Pt3Pd2In (Fddd)
functional: DFT-r2SCAN
calculated energy gap: 0.00 eV

TaPt2Ni (I4/mmm)
functional: SCAN
remark: doubtful: it includes the strain energy of another functional's geometry
structural energy difference relative to the Pmmn form: 7.54 meV atom⁻¹

PdPt6Sn4 (P3m1)
functional: GAM
density of states within about 0.4 eV of the Fermi energy: 0.400 states/eV per atom

Ga4NP2As (Cm), +3% uniaxial strain along [001]
functional: DFT-PBEsol
atomic volume: 18.4 A^3/atom